Calculated properties

According to DFT-r2SCAN, BaNbCN (Cmce) has a formation energy of -0.65 eV per atom. At the DFT-r2SCAN level, LiReO$_4$ (Cmcm) shows a formation energy of -1.99 eV per atom. Experiment gives LiReO4 (phase not stated) a formation enthalpy of -1060.4 kJ/mol (298.15 K). According to r²SCAN+rVV10, AgHgTeI (P2$_1$2$_1$2$_1$) has a formation energy of -0.21 eV per atom. According to DFT-r2SCAN, ordered OsGe$_{0.25}$Si$_{0.75}$ (P2$_1$) has a formation energy of -0.24 eV per atom.